DFT results

Compound & Space group & Case & Method & Remark & Result \\
\hline
Cu2AlGaSSe3 & P1 & - & r2SCAN meta-GGA & - & formation energy -0.7 eV/atom \\
MoSbF$_{6}$ & R-3 & at the lattice parameters of MoBiF$_{6}$ & MGGAC & - & largest spin moment on one atom 2.618 μB \\
Cs$_{2}$LiVI$_{6}$ & P-3m1 & +3% uniaxial strain parallel to [0001] & vdW-DF2 & - & volume 43 Å³/atom \\
C$_{4}$O$_{2}$Te$_{4}$ & P2$_{1}$/c & - & rVV10 & doubtful & mean electron effective mass 1.76 m_e \\